Simulation summary

tricarbonyl(1,3-cyclohexadiene)ruthenium adsorbed on W(110), with half a layer of O in threefold hollows (2×1), coverage 0.88 per nm², intact by rev-vdW-DF2 (remark: a bond of the surface opens) -> closest bonding distance of adsorbate C to surface W 2.11 Å